According to r2SCAN+U, BaEu2NiO5 in Immm has a Ni–O nearest-neighbor distance of 1.90 Å, a Eu–O nearest-neighbor distance of 2.33 Å and a Ba–O nearest-neighbor distance of 2.93 Å.